DFT results

Q: What does r2SCAN meta-GGA give for an O atom (bonded to 1 In and 2 Ga; 3.09 Å from the defect) at interstitial H (charge -1; as a hydroxyl; nearest metals Ga at 2.5 Å, Zn at 2.7 Å, In at 2.8 Å, In at 3.1 Å and In at 3.1 Å) in low-density amorphous structure of InGaZnO4 at 4.75 grams per cubic centimetre (remark: such values missed their lab check; a learned potential made the glass; metals trap two of the electrons, and in HSE06 such forms are almost never as stable as charge +1; includes a lasting rearrangement of the glass)?
A: The NQCC C_Q for ¹⁷O is 5.88 MHz and the EFG asymmetry parameter η is 0.31.